Simulation summary

Within CCSD(T)//ωB97X-D3(BJ), the gas-phase ion-pair formation e⁻ + AlH(NMe2) → Al(NMe2)⁺ + H⁻ + e⁻ (remark: not checked against measurements) is found to have a thermochemical threshold at 0 K of 8.95 eV.
the reaction Cu(acac)2* → Cu(CH3C(O)CHC(CH2)O)(acac)* + H* on Al-terminated θ-CuAl2(001) precovered with 5.5 C2H5 per nm² (1.83 nm² cell, acac: acetylacetonate) was studied in harmonic transition-state theory on RPBE//rev-vdW-DF2 (remark: the surface itself rearranges; the layer rearranges into a higher form than its reference, and a lower one may exist; may be too fast, as any rise to the separated fragments isn't counted), where its log10 of the probability of reaction per impinging gas molecule at 300 °C, provided the layer does not block it equals -53.0.
Within DFT (PBEsol), the band of the bend of OH bonded to Si (the highest in wavenumber of 3 such; one mode per cell) at the reacting site after the step Mo(CO)6 → Mo(CO)5* + CO on α-cristobalite SiO2(101) with 4.9 single silanols per nm² (1.6 nm² cell) (remark: not checked against measurements; the product may have lower forms; rough, from few k-points) is found to have an IR intensity per cell summed over both in-plane directions of 150 km/mol.
Within a mean-field microkinetic model on optB88-vdW//rev-vdW-DF2 (worse than guessing on published processes), thermal ALD of Ni2Si on Ni-terminated δ-Ni2Si(100) (axes b < a < c) from Ni(iPr-dad)2, then Si2Cl6, then H2 (doses: 10 Pa for 2 s then 100 Pa for 10 s then 100 Pa for 10 s, with 5 s purges, iPr-dad: 1,4-diisopropyl-1,4-diazabutadiene) (remark: this model missed its lab check; growth from the precursor alone may be false; the model has no sink for the precursor's carbon, so any that stays limits growth; some by-products' volatility is assumed; no growth of Ni2Si, with solid Si3N4 favoured; that may be false, as this functional puts deposition too far uphill; not yet steady) is found to have a net Ni atom uptake per ALD cycle at 100 °C of 0.00 atoms/nm² and a net Si atom uptake per ALD cycle at 100 °C of 0.00 atoms/nm².
F atom transfer from adsorbed MoF4 to the Si-terminated (112) surface of tetragonal MoSi2, leaving MoF3* was studied in rev-vdW-DF2 (remark: the saddle is mainly another motion than the bond's breaking), where its stretched Mo-F bond length in the TS geometry (bond breaking) equals 2.27 Å, its ν‡ (magnitude of the imaginary frequency, fixed slab) equals 123 cm⁻¹, its transition-state net Bader charge of the adsorbate equals -1.33 e and its E_ZPE(TS) − E_ZPE(IS) equals -0.01 eV.
the reaction CH3NC(CH3)NCH2* + O* → CH3NC(CH3)NCH* + OH* on Ru(10-11) was studied in r²SCAN+rVV10//rev-vdW-DF2 (remark: the same calculation in rev-vdW-DF2 missed its lab check), where its activation barrier from reactants adsorbed at infinite separation equals 1.38 eV.
an isolated neutral Co–Ni atom pair (lowest electronic state found, unrestricted calculation) was studied in scalar-relativistic r²SCAN, where its S² expectation value at an internuclear distance of 1.2 Å equals 3.77, its S² expectation value at an internuclear distance of 1.3 Å equals 3.77, its S² expectation value at an internuclear distance of 1.4 Å equals 3.77, its S² expectation value at an internuclear distance of 1.5 Å equals 3.77, its S² expectation value at an internuclear distance of 1.6 Å equals 3.80 and its S² expectation value at an internuclear distance of 1.8 Å equals 3.80.
the gas-phase dissociative electron attachment e⁻ + ZrCpMe3 → ZrCpMe2 + CH3⁻ was studied in B2GP-PLYP-D3(BJ)//ωB97X-D3(BJ) (remark: not checked against measurements), where its thermochemical threshold at 0 K equals 3.12 eV.
Phenylphosphonic acid adsorbed on bare W(110) slab (surface cell area 1.13 nm², p = 10 Pa) was studied in transition-state theory on optB88-vdW//r²SCAN+rVV10 (remark: not checked against measurements), where its lg θ_eq for molecular adsorption at 250 °C, with no reactions considered equals 0.0.
Within DFT (PBEsol), o-HfO2 (Pca2₁, polar) ((101) layer strained biaxially by +1%, no domain walls, long axis as 1 and polarization direction as 3, fluorite taken as the nonpolar reference) (remark: not checked against measurements) is found to have a 33 component of the piezoelectric stress tensor e of -1.30 C m⁻², a 31 component of the piezoelectric stress tensor e of -1.75 C m⁻², a 32 component of the piezoelectric stress tensor e of -1.36 C m⁻², a 15 component of the piezoelectric stress tensor e of -0.26 C m⁻² and a 24 component of the piezoelectric stress tensor e of 0.70 C m⁻².
the electron-induced loss of a singly charged hydrogen cation from gas-phase CF3CH2I leaving neutral CF3CHI and 2 free electrons (parent molecule: 1,1,1-trifluoro-2-iodoethane) was studied in PBE0-D3(BJ)//ωB97X-D3(BJ), where its thermochemical threshold at 0 K equals 17.73 eV.
Within r²SCAN-D4/SMD//B3LYP-D4 with no outer waters, the aqueous conversion of [Ru(OH)4(H2O)2] (octahedral, triplet) to [Ru(OH)4(H2O)] (trigonal bipyramidal, singlet) (reaction balanced with liquid water) (remark: not checked against measurements) is found to have a standard Gibbs free energy change at 25 °C of 13.5 kJ/mol.
Within r²SCAN+rVV10//rev-vdW-DF2, MoOF3 on Mo(111) (remark: the same calculation in rev-vdW-DF2 missed its lab check on binding energies; some starts fell apart, so it may be short-lived) is found to have a ΔG_ads (harmonic approximation, 200 °C, 10 Pa) of -4.71 eV, a ΔG_ads (harmonic approximation, 300 °C, 10 Pa) of -4.40 eV and a ΔG_ads (harmonic approximation, 400 °C, 10 Pa) of -4.09 eV.
Within PBE0-D3(BJ)//ωB97X-D3(BJ), the gas-phase dissociative ionization e⁻ + CuF(dmap) → CuF + dmap⁺ (rearranged) + 2 e⁻ (dmap: 1-dimethylamino-2-propoxo) (remark: not checked against measurements) is found to have a thermochemical threshold at 0 K of 8.37 eV.
Within DFT (r2SCAN), Pb_i in CDO (SiCOH), CH3/Si = 2/3 (charge state +1, averaged over cells) (remark: the glass is a bond-switching model) is found to have a QTAIM charge of Pb at the transition state of migration of 0.84 e, a saddle-point net spin moment for migration of 1 μB, a shortest interatomic distance to Pb at the migration transition state of 2.58 Å and a transition-state strain energy of the glass matrix for migration of 0.56 eV.
H interstitial defect in amorphous In2O3 (N = 180 atoms, sample 5) was studied in DD-PBE0 + transition-state theory with r²SCAN prefactors (remark: a learned potential made the glass; the activation energy is too high, to judge by measurements), where its log10 of the defect diffusion coefficient in cm²/s for charge state +1 at 100 °C equals -18.7, its log10 of the defect diffusion coefficient in cm²/s for charge state +1 at 200 °C equals -15.0, its log10 of the defect diffusion coefficient in cm²/s for charge state +1 at 300 °C equals -12.5 and its log10 of the defect diffusion coefficient in cm²/s for charge state +1 at 400 °C equals -10.8.